Computed values

Compound  Space group  System  Theory  Remark  Result
SnSiO4  Imm2  at 7.5 GPa  r²SCAN  -  computed minimum direct energy gap 3.613 eV
La2AgCuSi2  P-6m2  -  rSCAN  -  density of states N(E) averaged over approximately EF ± 0.2 eV 0.545 states/eV per atom
PtPdNi2Si4  Pm  -  PBEsol  doubtful: it includes the strain energy of another functional's geometry  formation energy per atom -0.61 eV/atom
Sc2TaNbN4  P-6m2  P-6m2 configuration, 20% heteroatomic pairs  PET-OMAD-S (machine-learned potential)  -  formation energy per atom -1.70 eV/atom